Calculated properties

DFT-r2SCAN gives Ba2Ag4CuGe3 (space group P-4m2) (+1% biaxial strain in the (001) plane) a volume of 22.9 Å³ per atom.